First-principles data

- In4RbI5 (100) surface (I4/m), 10.9 Å film: HISS (remark: doubtful: it includes the strain energy of another functional's geometry) surface energy 0.1 J/m2
- Ni3Nb (0001) surface (P63/mmc), 8.5 Å film: r2SCAN+rVV10 surface energy 2.6 J/m2
- TlCl (001) surface (Fm-3m), 9.5 Å film: r2SCAN meta-GGA surface energy 0.1 J/m2
- RhIr2 (101) surface (I4/mmm), 10.5 Å film: WC (remark: doubtful: it includes the strain energy of another functional's geometry) surface energy 3.0 J/m2